DFT results

Calculations on Pd6Si (P4/mmm, No. 123) (at 2 GPa) with r²SCAN+SOC yield an electronic DOS in a window of about ±0.2 eV centered on the Fermi energy of 0.486 states/eV per atom.